First-principles data

* O interstitial near the interface between HfO2/SiO2 and Si0.5Ge0.5(001) strained to Si, 6.7 Å into the Si0.5Ge0.5 from interface 1, the upper (001) face of Si0.5Ge0.5 against SiO2, bonded to 2 Si at charge 0: r2SCAN meta-GGA (remark: one site in one model; shallow levels aren't counted) charge state stable throughout the band gap of Si0.5Ge0.5 0.00 e
* Si dangling bond (backed by two Si and one Ge) with added H near the interface of SiO2 on Si0.5Ge0.5(001) strained to Si, in the Si0.5Ge0.5, 0.8 Å away from interface 2: HSE06 hybrid DFT (remark: one site in one model; shallow levels aren't counted; a lower structure may be missing) charge state stable throughout the band gap of Si0.5Ge0.5 0.00 e
* N on Si's site with added H near the interface of pseudomorphic Si0.5Ge0.5 on Si(001), distance from interface 1 into the Si: 3.1 Å: HSE06 hybrid DFT (remark: one site in one model; shallow levels aren't counted) charge state stable throughout the band gap of Si0.5Ge0.5 0.00 e